r²SCAN gives C at the fcc Ir Σ9 (221)[11̄0] symmetric tilt GB (1 solute atom per 0.89 nm²) (remark: this method missed its lab check) a min E_seg vs. interstitial solute in bulk Ir (E_seg < 0: segregation favored) of -1.74 eV.